Formula & Case & Theory & Remark & Spin-up minus spin-down s-electron count in the atomic PAW sphere [electrons] & p component of the local spin magnetization in the PAW sphere [electrons] & nd↑ − nd↓ in the atom's PAW sphere [electrons] \\
\hline
amorphous InGaZnO4 (cooled at 270 K/ps) & Zn atom (neighbours O at 1.93, 1.94, 2.03 and 2.19 Å; nearest metal Ga at 2.87 Å; 2.46 Å from the defect) at an O vacancy (charge +1; the missing O was bonded to 1 In and 3 Zn; nearest metals In at 1.8 Å, Zn at 2.2 Å, Zn at 2.4 Å, Zn at 2.5 Å and Ga at 3.5 Å) & LAK on r2SCAN geometries & a learned potential made the glass; it may ionize in a larger cell; this form is never the stable one in HSE06 & 0.004 & 0.006 & 0.011 \\